Calculations on Mg3Au (P-3c1) with r2SCAN meta-GGA yield a magnetic moment of 0.00 μB per atom.
With r²SCANh, we obtain for Sr23MgSn4O32 (Cmmm) (no spin) a ρ_calc of 4.93 g/cm3.
With r²SCAN+rVV10, we obtain for SrSb2F12 (001) (P-4m2) a semilocal EA of 4.80 eV and an ionisation energy I at the semilocal level of 10.96 eV.
With r2SCAN meta-GGA, we obtain for Ho2Pd2In (P4/mbm) a ρ_calc of 10.18 g/cm3, an energy above the convex hull of competing phases of -18 meV/atom and an electronic DOS g(E_F) of 0.49 per eV per atom.
Calculations on a calcium-on-indium substitution in In2Se5 (C2/m) with the study of a defect (r²SCAN+rVV10, against HSE06's band edges, with one trapped carrier's self-interaction removed) yield a ΔH_f of the defect at E_F = E_VBM + E_g/2 in its most favorable growth limit of 0.40 eV.
With the study of adsorption in HSE06 (starting from r²SCAN's structures), we obtain for stannite Cu2ZnGeTe4 (001) a ΔE_S* (HSE06) of 0.89 eV.
Calculations on PbCN2 (Pnma) with r²SCAN+rVV10 yield a K_0 of 42 GPa.
With r²SCAN0, we obtain for Ag8Bi7CrF32 (C2/m) a theoretical band gap E_g of 4.95 eV.
With r2SCAN meta-GGA, we obtain for ZrFe3Si2 (C2/m) an elastic shear modulus of 75 GPa and a modulus of elasticity in tension of 193 GPa.
Calculations on Gd11ScAl20O48 (F222) with r2SCAN meta-GGA (remark: the magnetic order is undecided) yield a magnetic moment of 0.09 μB per atom.
Calculations on rutile SnO2 (110) with HSE06, as a correction to r²SCAN+rVV10 yield a HSE06 ionization potential of 9.24 eV and a HSE06 electron affinity of 6.11 eV. In experiments on SnO2 (P42/mnm), the ionisation energy is 7.9 eV. In experiments on SnO2 (rutile, P42/mnm), the electron affinity is 4.5 eV (approximate, from conduction band minimum versus vacuum).
With r2SCAN meta-GGA, we obtain for TbAg8Al4 (I4/mmm) a ρ_calc of 8.22 g/cm3, an energy above the convex hull of competing phases of -10 meV/atom and an electronic DOS g(E_F) of 0.32 per eV per atom.
With the study of a defect in HSE06 (with r²SCAN+rVV10's lattice and size correction), we obtain for Si on As's site in arsenolite (As4O6) (Fd-3m) a donor level below the CBM (HSE06) of 3.74 eV, an E_A − E_VBM of the defect (HSE06) of 4.07 eV and a HSE06 trap depth of the deepest defect level, relative to the nearest band edge of 1.69 eV.
Calculations on a neutral oxygen vacancy in calcite-type ScBO3 (O-rich) with r2SCAN meta-GGA yield a formation enthalpy of 6.91 eV.
With r²SCAN+rVV10, we obtain for NaHfSb2 (R-3m) an enthalpy of formation of -0.47 eV per atom.
With the study of doping limits (r²SCAN, against HSE06's band edges), we obtain for CdZn4O5 (Cmc21) a Fermi-level limit for hole doping, measured upward from the top of the valence band of 0.19 eV and a depth of the n-type pinning level below the bottom of the conduction band of -1.502 eV.